First-principles data

1. Ti₄CuGaN₂ in P6̄m2, (112̄0) facet, film thickness 7.4 Å: HSE06 calculated band-gap energy 0.0 eV
2. Co₃PtNi₂ in I4₁/amd: SOGGA magnetization M 1.1 μB/atom
3. Ta3Mo in Pmma, (100) surface, 9.2 Å film: HSE06 average DOS within approximately ±0.2 eV of the Fermi level 0.803 states/eV per atom
4. RaB₂SnO₆ in R3̄, sulfur-for-oxygen substitution, 1/18 substitution: HSE06 calculated largest energy gap near the Fermi level 4.569 eV, calculated gap between the highest occupied and lowest unoccupied levels 4.569 eV